Zinc at the boron position (next to 2 N) in AsB₅N₂P₂ (I-4m2) (1 in 25) was studied in r2SCAN+D3(BJ), where its calculated widest gap near the Fermi level equals 0.308 eV and its calculated gap between filled and empty levels equals 0.000 eV. Within r²SCAN, the (11-20) surface of HgSSn (P3m1) (3.9 Å film) (remark: doubtful: the reference from which the result counts may be unsound) is found to have a surface energy of 0.19 J/m2. Aluminum at the germanium position (site 2 of 3) in Ge₃Sb₂SeTe₅ (P1) (1 in 9) was studied in rVV10, where its substitution energy equals -0.17 eV. The (100) surface of AuCu₂In₄ (C2/m) (3.6 Å film) was studied in PET-MAD-S 1.6 (machine-learned potential), where its surface energy equals 0.90 J/m2. Gallium at the platinum position (next to 2 Co, 4 Fe, 2 Ni and 4 Pt) in Co₂Fe₄Ni₅Pt₅ (Amm2) (1 in 10) was studied in PET-OMat-S (machine-learned potential), where its substitution energy equals -0.47 eV. A two-dimensional (2D) nanosheet of As₂S₂Se (P2₁/c) (2 layers) was studied in LDA, where its ionization energy equals 5.79 eV. Cd₄S₄SeZn (P1) was studied in HSE06, where its mean distance from Zn to its 4 nearest neighbours equals 2.390 Å. Within r²SCAN, Ba₂GaMg₄Sn₃ (P-4m2) is found to have a lattice constant a of 4.830 Å and a lattice constant c of 12.21 Å.